Computed values

According to LDA on r2SCAN+rVV10 geometries, tetragonal (P4mm) BaTiO3(001) sandwiched between short-circuited Pt(001) electrodes (BaO-terminated film, 17 cation planes, fcc Pt electrodes clamped to the film lattice, abrupt monodomain model, top interface with a full layer of Sr on the outermost cation sites, polarization pointing into the bottom interface) (remark: not checked against measurements) has an Ez in the film (+z along the out-of-plane polarization) of 0.6 MV/cm.
At the r2SCAN-D4/SMD//B3LYP-D4 level, Si-Si bond cleavage in SiF3-SiH2F (a cluster model of silicon) by HF in aqueous solution (microsolvated by 3 extra waters, 1 mol/L etchant, associative route) (remark: this method missed its lab check; the change with temperature is unreliable) shows a log10 of the pseudo-first-order Eyring rate constant per bond in s⁻¹ at 80 °C and 1 mol/L etchant of -1.4.
At the RPBE//rev-vdW-DF2 level, the elementary step SiHI3* + * → SiHI2* + I* on Mo5Si3(110) with Si termination (remark: it probably has a faster way to split; DFT didn't follow the whole path) shows a transition-state energy referenced to the vapor-phase reactant of 0.59 eV.
According to transition-state theory on r2SCAN+rVV10, the reaction B(C2H5)3(g) + NH2* → NH(B(C2H5)2)* + C2H6(g) (exchange with a surface group; the two bonds swap partners) at a surface Al atom on otherwise clean AlN(10-10) surface (H* on a neighboring N, 1.23 nm² periodic cell) (remark: not checked against measurements) has a log10 of the rate constant (s⁻¹) for reaction from the adsorbed state at 1100 °C of 7.2, a log10 of the rate constant (s⁻¹) for reaction from the adsorbed state at 1350 °C of 8.3 and a log10 of the rate constant (s⁻¹) for reaction from the adsorbed state at 1600 °C of 9.0.
According to detailed balance with unit sticking on r2SCAN+rVV10//rev-vdW-DF2, adsorbed SiBr2 on the Mo–Si-terminated t-MoSi2(110) surface (t = tetragonal) (remark: the same calculation in rev-vdW-DF2 missed its lab check on binding energies; some starts fell apart, so it may be short-lived) has a log10 of the thermal desorption rate constant k_des in s⁻¹ at 200 °C of -16.1, a log10 of the thermal desorption rate constant k_des in s⁻¹ at 300 °C of -10.4 and a log10 of the thermal desorption rate constant k_des in s⁻¹ at 400 °C of -6.4.
According to r2SCAN+rVV10, the band of the antisymmetric Rh-Si stretch of SiH bonded to Cl and two Rh (one mode per cell) at the reacting site before the step SiH2Cl* → SiH2* + Cl* (earlier: SiH2Cl2 dissociates at its bond to Cl) on bare Rh(111) (1.0 nm² cell) (remark: such values missed their lab check in r2SCAN+rVV10) has a harmonic frequency of 330 cm-1 and an ω_harm (D in place of H) of 316 cm-1.
At the r2SCAN level, cleavage along a (100) plane doped with Re at Mo sites in Mo (space group Im-3m) (rhenium sheet concentration 2.52/nm², equivalent to 1 in every 4 primitive planar cells, neutral supercell, split at an interlayer distance of 1.58 Å) (remark: r2SCAN probably overstates the clean faces' magnetism) shows a decohesion stress at 0.25 Å opening without atomic relaxation of 31.0 GPa, a decohesion stress at 0.45 Å opening without atomic relaxation of 40.8 GPa, a decohesion stress at 0.65 Å opening without atomic relaxation of 43.7 GPa, a decohesion stress at 0.9 Å opening without atomic relaxation of 41.3 GPa, a decohesion stress at 1.4 Å opening without atomic relaxation of 30.0 GPa and a decohesion stress at 2.2 Å opening without atomic relaxation of 13.0 GPa.
According to transition-state theory on RPBE, a single Co adatom on Co(0001) with a quarter monolayer of O (remark: not checked against measurements; the search for paths was incomplete; the added element's arrangement is assumed; the prefactor is assumed, and may be tenfold off) has an adatom hop rate per path along the easy diffusion direction at 25 °C of 440000 s⁻¹, an adatom hop rate per path along the easy diffusion direction at 100 °C of 1.5e+07 s⁻¹, an adatom hop rate per path along the easy diffusion direction at 250 °C of 9.2e+08 s⁻¹ and an adatom hop rate per path along the easy diffusion direction at 400 °C of 9.5e+09 s⁻¹.